Simulation summary

| Crystal | Symmetry | Case | Method | Result |
|---|---|---|---|---|
| ZrPd4Sb | Cmmm, #65 | 121Sb Mössbauer spectroscopy | r2SCAN meta-GGA | isomer shift (IS) at the Sb site relative to InSb 2.40 mm/s; antimony nuclear quadrupole coupling e²Qq -2.77 mm/s; principal component of the electric field gradient at the antimony site 6.32 ×10²¹ V/m²; η of the EFG at Sb 0.53 |
| Y6ZnSe5 | C2/m, #12 | - | r2SCAN meta-GGA | real permittivity ε′ at 633 nm -0.27; imaginary permittivity ε″ at 633 nm 8.0 |
| Zr2TaRu5Si2 | P4/mbm, #127 | - | r2SCAN meta-GGA | N_4d(E_F) of Zr in states/(eV·Zr atom) 0.49; N_5d(E_F) of Ta in states/(eV·Ta atom) 0.16; N_4d(E_F) of Ru in states/(eV·Ru atom) 0.52; N_3p(E_F) of Si in states/(eV·Si atom) 0.084 |
| CsKNa2I4 | P2/m, #10 | - | r2SCAN+rVV10 | E_form -1.57 eV atom⁻¹ |
| SrLa2Co | R3m, #160 | - | r2SCAN meta-GGA | N_4d(E_F) of Sr in states/(eV·Sr atom) 0.76; N_5d(E_F) of La in states/(eV·La atom) 0.67; N_4f(E_F) of La in states/(eV·La atom) 0.056; N_3d(E_F) of Co in states/(eV·Co atom) 0.16 |
| FeIn2SbO7 | Imma, #74 | - | r2SCAN+U | ⟨V_Bader⟩(Fe) 7.8 Å3; ⟨V_Bader⟩(In) 12.1 Å3; ⟨V_Bader⟩(Sb) 8.7 Å3; ⟨V_Bader⟩(O) 12.5 Å3 |
| ScRh3Sn2 | P-3m1 | - | r2SCAN meta-GGA | DOS at the Fermi level 0.63 per eV per atom |
| La2Pt4GaGe3 | P-4m2 | - | r2SCAN meta-GGA | ⟨V_Bader⟩(La) 20.9 Å3; ⟨V_Bader⟩(Pt) 23.0 Å3; ⟨V_Bader⟩(Ga) 13.9 Å3; ⟨V_Bader⟩(Ge) 15.5 Å3 |